Simulation summary

the gas-phase ion-pair formation e⁻ + Et2O → OEt⁻ + C2H5⁺ + e⁻, parent molecule: diethyl ether / ωB97M-V//ωB97X-D3(BJ) (remark: not checked against measurements) / thermodynamic energy threshold E_thr at 0 K: 9.97 eV
dissociative electron attachment to gas-phase PH2(CF3) producing PH2⁻ and CF3 / CCSD(T)//ωB97X-D3(BJ) (remark: not checked against measurements) / thermodynamic energy threshold E_thr at 0 K: 1.86 eV
gas-phase dissociative electron attachment e⁻ + AlF3(NCMe) → AlF2(NCMe) + F⁻, NCMe: acetonitrile / PBE0-D3(BJ)//ωB97X-D3(BJ) (remark: not checked against measurements) / thermodynamic energy threshold E_thr at 0 K: 3.65 eV
the gas-phase ion-pair formation e⁻ + SbCl2Br → SbClBr⁺ + Cl⁻ + e⁻ / ωB97M-V//ωB97X-D3(BJ) (remark: not checked against measurements) / thermodynamic energy threshold E_thr at 0 K: 7.95 eV
dissociation of an isolated SiOFBr molecule into SiOBr and F⁻ upon capture of a free electron / B2GP-PLYP-D3(BJ)//ωB97X-D3(BJ) (remark: not checked against measurements) / thermodynamic energy threshold E_thr at 0 K: 2.64 eV
neutral loss of OH on electron ionization of gaseous B(OH)2 (products: B(OH)⁺ + OH + 2 e⁻) / r2SCAN-D4//ωB97X-D3(BJ) (remark: not checked against measurements) / thermodynamic energy threshold E_thr at 0 K: 13.82 eV
gas-phase dissociative electron attachment e⁻ + InH2(SiMe3) → InH(SiMe3)⁻ + H / B2GP-PLYP-D3(BJ)//ωB97X-D3(BJ) (remark: not checked against measurements) / thermodynamic energy threshold E_thr at 0 K: 1.50 eV
dissociative electron attachment to gas-phase FeI(CO) producing FeI⁻ and CO / ωB97M-V//ωB97X-D3(BJ) (remark: not checked against measurements) / thermodynamic energy threshold E_thr at 0 K: -0.21 eV
dissociation of an isolated TaOCl molecule into TaO and Cl⁻ upon capture of a free electron / PBE0-D3(BJ)//ωB97X-D3(BJ) (remark: not checked against measurements; a ground state's spin is unsure; lacks the spin-orbit correction) / thermodynamic energy threshold E_thr at 0 K: 1.10 eV
the gas-phase dissociative ionization e⁻ + ZrCl(OEt) → Zr(OEt)⁺ + Cl + 2 e⁻ / ωB97M-V//ωB97X-D3(BJ) (remark: not checked against measurements; a ground state's spin is unsure) / thermodynamic energy threshold E_thr at 0 K: 11.03 eV
the gas-phase dissociative electron attachment e⁻ + CClBrI → CClI⁻ + Br / CCSD(T)//ωB97X-D3(BJ) (remark: not checked against measurements) / thermodynamic energy threshold E_thr at 0 K: 0.34 eV
gas-phase dissociative ionization e⁻ + Ge(OEt)2 → Ge(OEt)⁺ + OEt + 2 e⁻ / ωB97M-V//ωB97X-D3(BJ) (remark: not checked against measurements; a structure keeps a stray imaginary mode) / thermodynamic energy threshold E_thr at 0 K: 10.20 eV
electron-impact fragmentation of BH2(NH2) gas into the cation BH(NH2)⁺ and the atomic anion H⁻ / r2SCAN-D4//ωB97X-D3(BJ) (remark: not checked against measurements) / thermodynamic energy threshold E_thr at 0 K: 10.72 eV
gas-phase dissociative ionization e⁻ + MoCl4(NCMe)2 → MoCl4(NCMe)⁺ + MeCN + 2 e⁻, NCMe: acetonitrile / B2GP-PLYP-D3(BJ)//ωB97X-D3(BJ) (remark: not checked against measurements) / thermodynamic energy threshold E_thr at 0 K: 8.43 eV
gas-phase electron-impact dissociative ionization e + SiH3(SH) → SiH2(SH)⁺ + H + 2e / B2GP-PLYP-D3(BJ)//ωB97X-D3(BJ) (remark: not checked against measurements) / thermodynamic energy threshold E_thr at 0 K: 10.97 eV
gas-phase dissociative electron attachment e⁻ + Ru(MeCp)2 → Ru(MeCp)⁻ + MeCp / PBE0-D3(BJ)//ωB97X-D3(BJ) (remark: not checked against measurements; a ground state's spin is unsure) / thermodynamic energy threshold E_thr at 0 K: 5.33 eV